Relaxed structures from a DFT study of Zn on Al's site in Al2O3 (R-3c)

They can include metastable forms and reference structures, such as a clean host or a free molecule. Learned potentials proposed many of the starting structures, and made any amorphous part.

A periodic cell (Al75O114Zn, net moment 1 μB), relaxed in HSE06:
190
Lattice="4.7596 10.9917 -4.3321 7.1393 -9.6178 -4.3321 -11.8989 -1.374 -4.3321" pbc="T T T"
Al 0.003 0.003 -11.063
Al 0 -2.743 -10.583
Al -2.379 1.377 -10.579
Al 2.379 1.375 -10.59
O -3.111 -5.379 -9.753
O -0.923 -4.119 -9.747
O -3.108 -2.859 -9.744
O 1.651 -2.861 -9.744
O -0.728 -1.26 -9.739
O 4.027 -1.261 -9.746
O -3.303 0 -9.74
O 1.457 0.002 -9.742
O 6.207 -0.001 -9.742
O -0.728 1.265 -9.738
O 4.027 1.262 -9.743
O -3.105 2.863 -9.74
O 1.649 2.859 -9.747
O -0.922 4.125 -9.748
O -3.108 5.384 -9.748
Al -4.76 -5.494 -8.906
Al 0.001 -5.493 -8.908
Al -2.379 -1.372 -8.899
Al 2.377 -1.375 -8.904
Al 7.089 -1.367 -8.879
Al -4.758 2.747 -8.903
Al -0.002 2.75 -8.904
Al 4.762 2.749 -8.906
Al -2.387 6.869 -8.906
Al -4.759 -8.242 -8.423
Al -2.38 -4.121 -8.422
Al 2.38 -4.122 -8.424
Al -4.761 0.001 -8.42
Al 0 0.001 -8.418
Al 4.745 0.008 -8.423
Al 9.531 0.034 -8.424
Al -2.381 4.123 -8.423
Al 2.38 4.105 -8.428
Al -4.761 8.245 -8.421
O -3.838 -9.616 -7.579
O -1.657 -8.354 -7.583
O -6.407 -8.349 -7.577
O -4.031 -6.755 -7.583
O 0.731 -6.755 -7.584
O -6.216 -5.493 -7.582
O -1.458 -5.498 -7.588
O 3.304 -5.494 -7.581
O -4.031 -4.231 -7.58
O 0.732 -4.235 -7.588
O 5.491 -4.226 -7.584
O -6.413 -2.637 -7.586
O -1.653 -2.635 -7.579
O 3.108 -2.636 -7.58
O 7.875 -2.629 -7.597
O -3.837 -1.372 -7.578
O 0.921 -1.376 -7.577
O 5.674 -1.369 -7.576
O 10.438 -1.369 -7.576
O -6.414 -0.111 -7.583
O -1.651 -0.112 -7.575
O 3.104 -0.113 -7.578
O 7.865 -0.118 -7.572
O -4.03 1.486 -7.577
O 0.73 1.487 -7.579
O 5.489 1.484 -7.579
O 10.251 1.501 -7.558
O -6.216 2.747 -7.58
O 3.305 2.739 -7.582
O -1.458 2.751 -7.582
O 8.06 2.764 -7.558
O -4.031 4.01 -7.58
O 0.727 4.009 -7.583
O 5.491 4.004 -7.581
O -6.413 5.605 -7.579
O -1.652 5.608 -7.581
O 3.115 5.562 -7.583
O -3.842 6.867 -7.581
O 0.925 6.869 -7.58
O -6.401 8.13 -7.563
O -1.666 8.126 -7.583
O -4.033 9.731 -7.58
Al -7.137 -6.867 -6.737
Al -2.38 -6.868 -6.742
Al 2.382 -6.872 -6.736
Al -0.002 -2.755 -6.741
Al -4.764 -2.743 -6.74
Al 4.758 -2.748 -6.736
Al 9.526 -2.743 -6.738
Al -7.14 1.374 -6.738
Al -2.376 1.375 -6.74
Al 2.379 1.373 -6.737
Al 7.142 1.378 -6.737
Al -4.762 5.494 -6.738
Al -0.001 5.499 -6.743
Al 4.77 5.485 -6.741
Al -2.382 9.622 -6.742
Al -4.759 -5.495 -6.259
Al 0.006 -5.504 -6.265
Al 4.762 -5.494 -6.258
Al -7.147 -1.373 -6.261
Al -2.381 -1.373 -6.25
Al 2.379 -1.376 -6.257
Al -4.761 2.748 -6.258
Al 4.761 2.744 -6.257
Al -9.519 2.751 -6.259
Al 0.002 2.752 -6.261
Al 2.41 6.832 -6.299
Al -2.386 6.872 -6.261
Al 7.141 6.868 -6.258
Al 2.385 -9.619 -6.247
Al 7.143 -1.363 -6.245
O 1.649 -8.128 -5.413
O 6.41 -8.126 -5.409
O -0.922 -6.876 -5.422
O 3.839 -6.864 -5.412
O -3.107 -5.61 -5.42
O 1.655 -5.609 -5.417
O 6.412 -5.604 -5.417
O -5.492 -4.012 -5.415
O -0.718 -4.023 -5.44
O 4.035 -4.008 -5.416
O 1.461 -2.751 -5.414
O -8.065 -2.749 -5.416
O -3.304 -2.746 -5.408
O 6.222 -2.745 -5.42
O -10.244 -1.485 -5.412
O -5.501 -1.488 -5.431
O -0.731 -1.489 -5.405
O 4.031 -1.487 -5.416
O -7.873 0.115 -5.419
O -3.11 0.112 -5.403
O 1.653 0.111 -5.414
O 6.409 0.114 -5.411
O -10.442 1.378 -5.414
O -5.684 1.376 -5.415
O -0.92 1.382 -5.427
O 3.837 1.372 -5.414
O -7.869 2.639 -5.416
O -3.109 2.641 -5.414
O 1.653 2.637 -5.417
O 6.41 2.635 -5.41
O -5.487 4.234 -5.417
O -0.727 4.239 -5.418
O 4.035 4.228 -5.412
O -3.303 5.498 -5.415
O 1.461 5.495 -5.421
O 6.221 5.492 -5.415
O 4.037 6.75 -5.413
O -0.734 6.763 -5.414
O 1.656 8.294 -5.358
O 6.413 8.352 -5.412
O 3.982 -9.706 -5.327
O 3.879 9.64 -5.341
Al 4.759 -8.23 -4.558
Al -2.366 -4.132 -4.591
Al 2.386 -4.128 -4.572
Al -9.52 0.002 -4.573
Al -4.777 -0.004 -4.571
Al 0.008 0.006 -4.58
Al 4.759 -0.001 -4.572
Al -2.379 4.131 -4.573
Al 2.383 4.121 -4.573
Al 4.766 8.235 -4.56
Al 2.381 -6.87 -4.089
Al -4.776 -2.761 -4.098
Al 0.018 -2.762 -4.096
Al 4.758 -2.747 -4.09
Al -7.147 1.38 -4.091
Al -2.391 1.397 -4.102
Al 2.385 1.376 -4.09
Al 0.002 5.493 -4.1
Al 4.76 5.492 -4.092
O 0.937 -4.135 -3.252
O -1.598 -2.983 -3.278
O -4.151 -1.258 -3.261
O -1.403 0.085 -3.267
O -1.649 2.872 -3.252
O 0.923 4.125 -3.252
O 3.115 -5.385 -3.249
O 3.109 -2.859 -3.249
O 0.722 -1.266 -3.242
O -6.242 0.017 -3.244
O 3.301 -0.002 -3.249
O -4.028 1.26 -3.242
O 0.743 1.27 -3.245
O 3.11 2.863 -3.249
O 3.109 5.386 -3.249
Zn -2.374 -1.38 -2.491
Al 2.375 -1.376 -2.404
Al 0.001 2.749 -2.406
Al -0.002 -0.001 -1.912

A periodic cell (Al75O114Zn, charge -1), relaxed in HSE06:
190
Lattice="4.7596 10.9917 -4.3321 7.1393 -9.6178 -4.3321 -11.8989 -1.374 -4.3321" pbc="T T T"
Al -0.003 -0.002 -11.072
Al -0.008 -2.743 -10.586
Al -2.379 1.363 -10.586
Al 2.381 1.371 -10.592
O -3.11 -5.391 -9.752
O -0.915 -4.144 -9.779
O -3.102 -2.867 -9.763
O -0.725 -1.255 -9.763
O -3.309 -0.002 -9.763
O 1.465 0.001 -9.752
O 6.219 0.001 -9.752
O -0.713 1.278 -9.779
O 4.033 1.263 -9.75
O 1.65 -2.859 -9.75
O 4.032 -1.259 -9.749
O -3.108 2.856 -9.75
O 1.654 2.853 -9.749
O -0.925 4.12 -9.749
O -3.117 5.375 -9.745
Al -4.756 -5.497 -8.903
Al 0.001 -5.494 -8.908
Al 2.38 -1.372 -8.903
Al 7.14 -1.375 -8.905
Al -4.76 2.745 -8.903
Al -0.002 2.746 -8.908
Al 4.759 2.748 -8.906
Al -2.392 6.862 -8.906
Al -2.379 -1.375 -8.827
Al -4.759 -8.247 -8.424
Al -2.375 -4.122 -8.435
Al 2.378 -4.119 -8.42
Al -4.761 -0.004 -8.435
Al -0.001 0.003 -8.435
Al 4.763 0 -8.424
Al 9.52 -0.001 -8.429
Al -2.381 4.117 -8.42
Al 2.377 4.115 -8.426
Al -4.761 8.246 -8.423
O -1.602 -2.681 -7.659
O -3.899 -1.394 -7.659
O -1.636 -0.049 -7.659
O -3.833 -9.621 -7.588
O -6.412 -8.357 -7.588
O -1.651 -8.357 -7.583
O -4.032 -6.766 -7.582
O 0.727 -6.756 -7.581
O -6.219 -5.505 -7.586
O -1.458 -5.505 -7.588
O 3.303 -5.487 -7.573
O -4.034 -4.248 -7.588
O 0.732 -4.237 -7.582
O 5.492 -4.233 -7.581
O -6.413 -2.638 -7.582
O 3.118 -2.635 -7.586
O 7.87 -2.638 -7.586
O 0.937 -1.371 -7.588
O 5.684 -1.376 -7.588
O 10.444 -1.375 -7.592
O -6.417 -0.107 -7.587
O 3.117 -0.111 -7.582
O 7.868 -0.114 -7.592
O -4.04 1.495 -7.588
O 0.738 1.488 -7.588
O 5.49 1.49 -7.588
O 10.248 1.486 -7.592
O 3.304 2.747 -7.583
O 8.061 2.747 -7.586
O -6.221 2.752 -7.582
O -1.456 2.75 -7.582
O -4.036 4.016 -7.586
O 0.729 4.006 -7.581
O 5.487 4.012 -7.581
O -6.409 5.609 -7.588
O -1.658 5.602 -7.573
O 3.108 5.601 -7.582
O -3.84 6.871 -7.581
O 0.915 6.851 -7.553
O -6.409 8.133 -7.586
O -1.654 8.129 -7.579
O -4.027 9.729 -7.581
Al -7.138 -6.876 -6.737
Al -2.382 -6.871 -6.74
Al 2.376 -6.861 -6.732
Al -4.734 -2.737 -6.748
Al -0.022 -2.734 -6.748
Al 4.765 -2.746 -6.737
Al 9.521 -2.744 -6.74
Al -2.381 1.346 -6.748
Al -7.137 1.376 -6.74
Al 2.382 1.371 -6.74
Al 7.144 1.37 -6.74
Al -4.763 5.497 -6.737
Al -0.005 5.486 -6.732
Al 4.758 5.497 -6.74
Al -2.376 9.618 -6.74
Al 2.384 -9.611 -6.261
Al -4.765 -5.489 -6.256
Al -0.002 -5.489 -6.262
Al 4.763 -5.498 -6.258
Al -7.13 -1.376 -6.262
Al 2.378 -1.384 -6.255
Al 7.149 -1.37 -6.253
Al -9.52 2.748 -6.26
Al -4.749 2.749 -6.256
Al -0.005 2.74 -6.262
Al 4.762 2.748 -6.26
Al -2.379 6.872 -6.258
Al 2.373 6.868 -6.261
Al 7.138 6.867 -6.258
Zn -2.379 -1.375 -6.087
O 4.033 -9.73 -5.419
O 1.648 -8.132 -5.409
O 6.413 -8.135 -5.42
O -0.921 -6.871 -5.417
O 3.839 -6.867 -5.411
O -3.112 -5.629 -5.413
O 1.651 -5.613 -5.413
O 6.415 -5.61 -5.417
O -5.532 -4.033 -5.418
O -0.731 -4.015 -5.417
O 4.044 -4.014 -5.413
O -3.391 -2.871 -5.379
O 1.5 -2.777 -5.418
O -8.064 -2.746 -5.413
O 6.221 -2.748 -5.417
O -10.245 -1.484 -5.409
O -5.489 -1.482 -5.417
O -0.577 -1.503 -5.379
O 4.034 -1.489 -5.417
O -7.868 0.111 -5.417
O 1.672 0.118 -5.413
O 6.39 0.116 -5.446
O -3.169 0.25 -5.379
O -10.44 1.372 -5.418
O -5.697 1.387 -5.413
O -0.917 1.372 -5.417
O 3.842 1.378 -5.416
O -7.873 2.636 -5.416
O 1.652 2.636 -5.417
O 6.407 2.64 -5.42
O -3.104 2.685 -5.418
O -5.487 4.236 -5.417
O -0.723 4.235 -5.413
O 4.03 4.233 -5.418
O -3.304 5.507 -5.413
O 1.459 5.492 -5.409
O 6.215 5.493 -5.417
O -0.732 6.756 -5.411
O 4.029 6.757 -5.42
O 1.651 8.356 -5.419
O 6.414 8.352 -5.411
O 3.838 9.615 -5.419
Al 4.761 -8.244 -4.573
Al -2.382 -4.14 -4.572
Al 2.393 -4.13 -4.574
Al -9.517 0 -4.574
Al -4.773 0.01 -4.572
Al 0.017 0.006 -4.572
Al 4.763 -0.002 -4.576
Al -2.379 4.136 -4.574
Al 2.38 4.12 -4.574
Al 4.76 8.243 -4.573
Al 2.379 -6.874 -4.091
Al -4.764 -2.772 -4.098
Al 0.023 -2.741 -4.098
Al 4.765 -2.748 -4.088
Al -7.142 1.38 -4.094
Al -2.396 1.389 -4.098
Al 2.388 1.373 -4.094
Al 0.005 5.495 -4.091
Al 4.758 5.496 -4.092
O -1.651 -2.862 -3.257
O -4.031 -1.262 -3.257
O -1.455 0 -3.257
O 3.109 2.86 -3.251
O 3.105 5.381 -3.256
O 3.109 -5.389 -3.249
O 0.927 -4.124 -3.247
O 3.118 -2.865 -3.241
O 0.749 -1.261 -3.221
O -6.221 0.004 -3.25
O 3.306 0 -3.249
O -4.041 1.278 -3.221
O 0.736 1.263 -3.25
O -1.651 2.863 -3.247
O 0.922 4.118 -3.249
Al -2.379 -1.375 -2.418
Al 2.391 -1.375 -2.4
Al 0 2.745 -2.408
Al 0.005 -0.007 -1.929
